Calculated properties

ordered Sn<sub>0.3</sub>Ge<sub>0.4</sub>Si<sub>0.3</sub> [P1, No. 1], Sn<sub>Ge</sub><sup>0</sup> (next to 2 Ge, 1 Si and 1 Sn), 30-atom cell by HSE06@PBE → calculated widest gap near the Fermi level 0.669 eV, calculated gap between filled and empty levels 0.669 eV
TiCo<sub>2</sub>Be(110) slab [Fm-3m, No. 225], 3.9 Å film by r²SCAN (remark: doubtful: it includes the strain energy of another functional's geometry) → surface energy 2.62 J/m²
TiRu<sub>2</sub>(001) slab [I4<sub>1</sub>/amd, No. 141], 17.6 Å film by GGA-PBEsol → calculated band gap 0.00 eV
ordered Hf<sub>0.5</sub>Zr<sub>0.5</sub>O<sub>2</sub> [P-4m2, No. 115], Va<sub>O</sub><sup>0</sup> (next to 2 Hf), 24-atom cell, from the pure elements by GGA-PBE (remark: doubtful: it includes the strain energy of another functional's geometry) → formation energy 5.87 eV
β-molybdenum digermanide(110) slab [I4/mmm, No. 139], 11.8 Å film by GGA-PBE → work function 4.26 eV
orthorhombic cesium lead tribromide(010) slab [Pnma, No. 62], 6.8 Å film by revTPSS (remark: doubtful: it includes the strain energy of another functional's geometry) → surface energy 0.14 J/m²
CoCu<sub>3</sub>(111) slab [Pm-3m, No. 221], 6.1 Å film by GGA-PBEsol → mean distance to the nearest neighbour 2.480 Å, distance between the film's outermost nuclei 4.073 Å, shortest distance between two atoms 2.456 Å
ordered AlIn<sub>0.5</sub>Ga<sub>0.5</sub>O<sub>3</sub> [R3, No. 146] by GGA-PBEsol → mean electronic relative permittivity 3.994, long-wavelength refractive index (mean over directions) 1.998, birefringence (extraordinary less ordinary index) -0.047
ordered Sn<sub>0.25</sub>Ge<sub>0.75</sub>I<sub>2</sub> [R-3m, No. 166] by DFT-LDA → shear modulus (Hill average) 9.20 GPa, Young's modulus (Hill average) 23.71 GPa, elastic constant C11 41.28 GPa, elastic constant C12 13.33 GPa, elastic constant C13 10.08 GPa, elastic constant C33 24.81 GPa
SnSe2 [I-42d], (110) surface, 22.3 Å film by r²SCAN → surface energy 0.51 J/m²
zinc silicate-II, Si<sub>i</sub><sup>0</sup>, 28-atom cell by GGA-PBEsol → calculated widest gap near the Fermi level 1.136 eV, calculated gap between filled and empty levels 1.136 eV; vs observed: undoped Zn2SiO4 (willemite, R-3): band gap = 5.4 eV
1T-PtSSe, sheet, 4 layers by DFT-LDA (remark: doubtful) → work function 5.79 eV
Cs<sub>2</sub>PtC<sub>2</sub>(11-20) slab [P-3m1, No. 164], 8.6 Å film by GGA-PBE → calculated smallest direct gap 0.854 eV
TiPdSi<sub>2</sub> [P2<sub>1</sub>/m, No. 11] by GGA-PBE → lattice constant a 4.910 Å, lattice constant b 3.539 Å, lattice constant c 6.999 Å, β of the conventional cell 93.69 °
ZnSiO<sub>3</sub> (zinc metasilicate) [R32, No. 155] by GGA-PBE → bulk modulus 210 GPa; vs observed: ZnSiO3 (ilmenite): bulk modulus = 216 GPa (K' assumed 4, static compression XRD)
Hf<sub>4</sub>CN<sub>2</sub>(100) slab [I-4m2, No. 119], 4.5 Å film by GGA-PBEsol → surface energy 1.84 J/m²